Calculated properties

We ran SCAN on TiSn$_2$S$_3$Se$_3$ in P3m1 (remark: doubtful: it includes the strain energy of another functional's geometry) and found that its enthalpy of formation is -0.70 eV atom⁻¹.
We ran hybrid DFT (HSE06) on Cs$_2$KCuF$_6$ in Fm$\bar{3}$m (biaxially strained by -0.8% in the (111) plane) (remark: without LO-TO splitting) and found that its highest phonon wavenumber at q = 0 (without LO–TO splitting) is 496 cm^-1.
When ordered Ba$_{0.5}$Sr$_{0.5}$ in Fd$\bar{3}$m is calculated with r2SCAN-L, the V/N is 58.6 A^3/atom.
When TiMo$_2$Si$_2$C$_5$ in R3m (biaxially strained by -1% in the (0001) plane) is calculated with PET-OMAD-S (machine-learned potential), the lowest zone-centre optic mode frequency (negative when imaginary) is -35.84 cm^-1.
We ran PET-MAD-S 1.6 (machine-learned potential) on LaYP$_2$ in P4/mmm and found that its polycrystalline shear modulus in the Voigt-Reuss-Hill approximation is 53.95 GPa, its Hill Young's modulus E$_H$ is 131.4 GPa, its elastic constant C$_{11}$ is 144.1 GPa, its elastic constant C$_{12}$ is 67.00 GPa, its elastic constant C$_{13}$ is 21.67 GPa and its elastic constant C$_{33}$ is 190.7 GPa.
We ran hybrid DFT (HSE06) on K3TeO3F3 in R3 and found that its calculated minimum direct band gap is 4.741 eV.
When TaVIr$_2$ in I$\bar{4}$m2 is calculated with r2SCAN+rVV10, the calculated energy band gap is 0.00 eV.
When BeZn3S4 in P-43m is calculated with mBJ, the effective mass of electrons is 0.30 mₑ.
When Cs$_3$Br$_2$Cl in Cmcm is calculated with DFT-PBEsol, the bulk modulus is 13 GPa.
We ran DFT-PBEsol on Ti8Mo2NiPt in I4/mmm (remark: doubtful: the cell and its end members may not have kept one structure) and found that its E$_{mix}$ (ref. Ti$_4$MoNi and Ti$_4$MoPt, both P4/mmm) is -4.172 meV/atom.
When Ca$_2$Pd$_2$Zn in Immm is calculated with SCAN+rVV10 (remark: doubtful: it includes the strain energy of another functional's geometry), the enthalpy of formation is -0.72 eV atom⁻¹.
We ran AM05 on K$_2$NaVO$_8$ in I$\bar{4}$2m and found that its directionally averaged hole effective mass (harmonic mean) is 3.404 mₑ.